First-principles data

When MgCd2SnO4 (Amm2) (+2% uniaxial strain along [010]) is calculated with r2SCAN+D3(BJ), the distance from magnesium to the furthest atom in its first coordination sphere is 2.034 Å and the ⟨ε_⊥⟩ is -0.560 %.